First-principles data

r2SCAN run on NiSb2 (space group Pnnm) finished: single-axis rms displacement u_rms (Ni, 0 K) = 0.041 Å, single-axis rms displacement u_rms (Sb, 0 K) = 0.036 Å
r2SCAN run on tetragonal As4Be2SiSn (space group I-4, No. 82) finished: single-axis rms displacement u_rms (Be, 0 K) = 0.068 Å, single-axis rms displacement u_rms (Sn, 0 K) = 0.036 Å, single-axis rms displacement u_rms (Si, 0 K) = 0.047 Å, single-axis rms displacement u_rms (As, 0 K) = 0.040 Å
r2SCAN run on tetragonal Ba2HfO2S2 (space group I4/mmm, No. 139) finished: single-axis rms displacement u_rms (Ba, 0 K) = 0.037 Å, single-axis rms displacement u_rms (Hf, 0 K) = 0.031 Å, single-axis rms displacement u_rms (O, 0 K) = 0.061 Å, single-axis rms displacement u_rms (S, 0 K) = 0.050 Å
r2SCAN run on monoclinic O3YZr (space group C2, No. 5) finished: single-axis rms displacement u_rms (Y, 0 K) = 0.034 Å, single-axis rms displacement u_rms (Zr, 0 K) = 0.034 Å, single-axis rms displacement u_rms (O, 0 K) = 0.055 Å
r2SCAN run on rhombohedral CaO12Pt2Sr7 (space group R32, No. 155) finished: single-axis rms displacement u_rms (Sr, 0 K) = 0.039 Å, single-axis rms displacement u_rms (Ca, 0 K) = 0.044 Å, single-axis rms displacement u_rms (Pt, 0 K) = 0.026 Å, single-axis rms displacement u_rms (O, 0 K) = 0.057 Å
r2SCAN run on w-indium nitride finished: single-axis rms displacement u_rms (In, 0 K) = 0.034 Å, single-axis rms displacement u_rms (N, 0 K) = 0.053 Å
r2SCAN run on monoclinic ordered CaSe0.25S0.75 (space group P2/c, No. 13) finished: single-axis rms displacement u_rms (Ca, 0 K) = 0.051 Å, single-axis rms displacement u_rms (Se, 0 K) = 0.042 Å, single-axis rms displacement u_rms (S, 0 K) = 0.052 Å
r2SCAN run on BaSiTeO6 (space group P312) finished: single-axis rms displacement u_rms (Ba, 0 K) = 0.038 Å, single-axis rms displacement u_rms (Si, 0 K) = 0.041 Å, single-axis rms displacement u_rms (Te, 0 K) = 0.029 Å, single-axis rms displacement u_rms (O, 0 K) = 0.054 Å
r2SCAN run on tetragonal Ag2BGaO4 (space group I-4, No. 82) finished: single-axis rms displacement u_rms (Ag, 0 K) = 0.047 Å, single-axis rms displacement u_rms (Ga, 0 K) = 0.038 Å, single-axis rms displacement u_rms (B, 0 K) = 0.052 Å, single-axis rms displacement u_rms (O, 0 K) = 0.057 Å
r2SCAN run on rhombohedral BBe2F2O3Tl (space group R32, No. 155) finished: single-axis rms displacement u_rms (Tl, 0 K) = 0.046 Å, single-axis rms displacement u_rms (Be, 0 K) = 0.061 Å, single-axis rms displacement u_rms (B, 0 K) = 0.054 Å, single-axis rms displacement u_rms (O, 0 K) = 0.059 Å, single-axis rms displacement u_rms (F, 0 K) = 0.075 Å
r2SCAN run on tetragonal GaZr (space group I41/amd, No. 141) finished: single-axis rms displacement u_rms (Zr, 0 K) = 0.036 Å, single-axis rms displacement u_rms (Ga, 0 K) = 0.039 Å
r2SCAN run on Ba2Ti4O9F2 (space group C2/m) finished: single-axis rms displacement u_rms (Ba, 0 K) = 0.037 Å, single-axis rms displacement u_rms (Ti, 0 K) = 0.040 Å, single-axis rms displacement u_rms (O, 0 K) = 0.056 Å, single-axis rms displacement u_rms (F, 0 K) = 0.061 Å
r2SCAN run on orthorhombic lanthanum selenite (space group Pnma, No. 62) finished: single-axis rms displacement u_rms (La, 0 K) = 0.035 Å, single-axis rms displacement u_rms (Se, 0 K) = 0.040 Å, single-axis rms displacement u_rms (O, 0 K) = 0.065 Å
r2SCAN run on KTb2CuS4 (space group Cmcm) finished: single-axis rms displacement u_rms (K, 0 K) = 0.063 Å, single-axis rms displacement u_rms (Tb, 0 K) = 0.034 Å, single-axis rms displacement u_rms (Cu, 0 K) = 0.051 Å, single-axis rms displacement u_rms (S, 0 K) = 0.051 Å
r2SCAN run on monoclinic double perovskite HoO6SbSr2 finished: single-axis rms displacement u_rms (Sr, 0 K) = 0.041 Å, single-axis rms displacement u_rms (Ho, 0 K) = 0.029 Å, single-axis rms displacement u_rms (Sb, 0 K) = 0.027 Å, single-axis rms displacement u_rms (O, 0 K) = 0.059 Å
r2SCAN+rVV10 run on orthorhombic Cs2P2Se6 (space group Immm, No. 71) finished: single-axis rms displacement u_rms (Cs, 0 K) = 0.051 Å, single-axis rms displacement u_rms (P, 0 K) = 0.052 Å, single-axis rms displacement u_rms (Se, 0 K) = 0.054 Å